First-principles data

| compound | system | functional | remark | result |
|---|---|---|---|---|
| H/Si(110) at a coverage of one H on every top-layer Si atom | etch step (*Si)(*SiH)2SiBr + HBr(g) → (*SiH)2SiBr2 + *SiH (HBr breaking the Si-Si back bond), computational cell spanning 1.25 nm² in the surface plane | HSE06-D3(BJ)//r2SCAN+rVV10 with a CCSD(T) cluster correction | r2SCAN+rVV10 missed its lab check on barriers | barrier height ΔE‡ above the adsorbed pre-reaction complex 2.57 eV; transition-state energy minus the sum of the isolated reactant energies 2.35 eV; backward barrier 2.74 eV |
| non-crystalline In–Ga–Zn oxide with [In]:[Ga]:[Zn] = 1:1:2 | O atom (bonded to 1 Ga and 3 Zn at 1.88 to 2.08 Å), pristine, quenched model 8 | r2SCAN with semicore states | such values missed their lab check; a learned potential made the glass | ¹⁷O QCC (C_Q) -4.23 MHz |